orthorhombic Hf3MoN2 in Imm2, orthorhombic; PBEsol; electronic DOS in a window of about ±0.2 eV centered on the Fermi energy 0.513 states/eV per atom
trigonal NbSn2S5Se in P3m1, trigonal; optB88-vdW; electronic DOS in a window of about ±0.2 eV centered on the Fermi energy 0.288 states/eV per atom
tetragonal FeMnCdPb in P4mm, tetragonal; WC; electronic DOS in a window of about ±0.2 eV centered on the Fermi energy 0.873 states/eV per atom; average Fermi velocity 2.659 10⁵ m/s; near-EF spin polarization -61.67 %; maximum site-projected spin moment 3.560 Bohr magnetons
orthorhombic ZrMoSiGe in Pmmm, orthorhombic; r2SCAN; electronic DOS in a window of about ±0.2 eV centered on the Fermi energy 0.516 states/eV per atom; average Fermi velocity 5.867 10⁵ m/s